{"formula": "Bi₂SSeTe", "sg": "R3m, rhombohedral", "case": "ordering with R3m symmetry, 50% of pairs unlike", "xc": "r2SCAN", "remark": "doubtful: it includes the strain energy of another functional's geometry", "relative energy taking the R3m atomic ordering with 100% unlike-species pairs as zero [meV per atom]": 0.426}